According to r²SCAN+D3(BJ)+SOC, orthorhombic tungsten diphosphide has a mean density of states in a window of roughly ±0.4 eV centred on EF of 0.171 states/eV per atom. According to r²SCAN-L, V₂FePt₆ (P6̄2m, no. 189) (remark: not the ground state) has a mean density of states in a window of roughly ±0.4 eV centred on EF of 0.828 states/eV per atom, a spin polarisation near the Fermi level of -6.39 % and a largest local spin magnetic moment μ_spin of 2.930 μ_B. At the rev-vdW-DF2 level, a neutral missing Pt atom (VPt) (next to 10 Pt and 2 Sb) in Pt₇Sb (Fm3̄m, no. 225) (32-atom supercell) shows a mean density of states in a window of roughly ±0.4 eV centred on EF of 0.974 states/eV per atom. According to DFT-PBEsol, Pb₇Sn₂ (P3̄1m, no. 162) has a mean density of states in a window of roughly ±0.4 eV centred on EF of 0.458 states/eV per atom. According to DFT (r2SCAN), Ga replacing Zn (GaZn) in ZnMn₂Te₄ (I4₁/amd, no. 141) (substituted fraction x = 1/4) has a mean density of states in a window of roughly ±0.4 eV centred on EF of 0.347 states/eV per atom, a spin polarisation near the Fermi level of 88.07 %, a total magnetization of the cell of 32.96 μ_B and a largest local spin magnetic moment μ_spin of 4.266 μ_B. At the OFR2 level, As replacing S (AsS) in 1T-niobium(IV) sulfide (P3̄m1, no. 164) (substituted fraction x = 1/18) shows a mean density of states in a window of roughly ±0.4 eV centred on EF of 0.534 states/eV per atom. According to WC, Au replacing Pd (AuPd) (5-fold site) in Sr₃Pd₄Sn₇ (P1̄, no. 2) (substituted fraction x = 1/8) has a mean density of states in a window of roughly ±0.4 eV centred on EF of 0.448 states/eV per atom. At the BLYP level, Si replacing Al (SiAl) (next to 5 Al, 2 Rh and 2 Ti) in Ti₂RhCuAl₈ (P4/mmm, no. 123) (substituted fraction x = 1/16) shows a mean density of states in a window of roughly ±0.4 eV centred on EF of 0.479 states/eV per atom. At the DFT (r2SCAN) level, K replacing Ra (KRa) in RaAs₃ (C2/m, no. 12) (substituted fraction x = 1/8) shows a mean density of states in a window of roughly ±0.4 eV centred on EF of 0.123 states/eV per atom. According to r²SCAN+SOC, Ta₆Nb₅ (C2/m, no. 12) has a mean density of states in a window of roughly ±0.4 eV centred on EF of 1.309 states/eV per atom. According to LAK, Ba₃ScO (Pm3̄m, no. 221) has a mean density of states in a window of roughly ±0.4 eV centred on EF of 1.433 states/eV per atom. According to BEEF-vdW, Mg substituting for V in C15 TaV2 (Fd-3m) (1 in 16) has a mean density of states in a window of roughly ±0.4 eV centred on EF of 1.173 states/eV per atom.